Computed values

A pair made of Nb replacing Zr and interstitial O (Nb$_\text{Zr}$–O$_\text{i}$) in monoclinic ZrO$_2$ (P2$_1$/c, No. 14) (spin-1/2 center with charge 0 and roughly C1 symmetry) was studied in PBEsol on HSE06 geometries (remark: this charge is never the stable one), where its net spin on all the Nb atoms equals 0.00 electrons, its net spin on all the O atoms equals 1.03 electrons and its net spin on all the Zr atoms equals -0.03 electrons.